Simulation summary

ScZr4TiSi4 [P4/m] by r²SCAN+SOC -> average DOS within approximately ±0.2 eV of the Fermi level 0.898 states/eV per atom